Computed values

formula & symmetry & case & theory & remark & surface formation energy [J m⁻²] \\
\hline
Ti$_{2}$MoPd & Fm-3m, #225 & (1 1 0) facet, t$_{film}$ = 4.4 Å & DFT (PBEsol) & - & 2.26 \\
AgPSe & Pnma, #62 & (1 0 0) facet, t$_{film}$ = 6.1 Å & r2SCAN meta-GGA & - & 0.20 \\
Ti3Al & Pmmn & (100) surface, 9.2 Å film & DFT (PBEsol) & - & 2.06 \\
Sr$_{2}$ZnPAs & Cmc2$_{1}$, #36 & (1 1 0) facet, t$_{film}$ = 8.2 Å & DFT (PBEsol) & - & 0.93 \\
La$_{3}$Ni$_{7}$Cu$_{2}$ & C2/m, #12 & (1 0 0) facet, t$_{film}$ = 12.3 Å & r2SCAN meta-GGA & - & 1.38 \\
trirutile MgBi$_{2}$O$_{6}$ & - & (0 0 1) facet, t$_{film}$ = 4.9 Å & HSE06 hybrid DFT & - & 1.60 \\
ordered Ga$_{0.5}$Al$_{0.5}$As$_{0.5}$Sb$_{0.5}$ & Pmm2, #25 & (1 0 0) facet, t$_{film}$ = 10.5 Å & MACE-MPA-0 (machine-learned potential) & - & 0.52 \\
Na$_{3}$LaCl$_{6}$ & R-3, #148 & (11-20) facet, t$_{film}$ = 14.0 Å & DFT (PBEsol) & - & 0.28 \\
Ni$_{3}$Si & I4/mmm, #139 & (1 0 0) facet, t$_{film}$ = 7.0 Å & HSE03 & doubtful: it includes the strain energy of another functional's geometry & 2.10 \\
Sc4BBi2 & I4/mmm & (001) surface, 7.5 Å film & r2SCAN meta-GGA & - & 0.54 \\
YSc5S6 & C2/m & (010) surface, 11.0 Å film & HISS+SOC & doubtful: it includes the strain energy of another functional's geometry & 1.01 \\
AgZnAsO$_{4}$ & I-4, #82 & (1 0 0) facet, t$_{film}$ = 12.4 Å & r2SCAN+rVV10 & doubtful: it includes the strain energy of another functional's geometry & 0.82 \\
Ca$_{2}$Cu$_{2}$Sn & C2/c, #15 & (0 1 0) facet, t$_{film}$ = 5.6 Å & DFT (PBEsol) & - & 0.80 \\
RhPd$_{3}$ & I4/mmm, #139 & (1 0 0) facet, t$_{film}$ = 5.8 Å & HSE06 hybrid DFT & doubtful: it includes the strain energy of another functional's geometry & 1.72 \\
VCr$_{7}$ & I4/mmm, #139 & (1 0 0) facet, t$_{film}$ = 4.0 Å & PET-OMat-S (machine-learned potential) & - & 3.09 \\
BaPdAgZn & R3m, #160 & (11-20) facet, t$_{film}$ = 6.7 Å & r2SCAN+D3(BJ)-ATM & - & 0.87 \\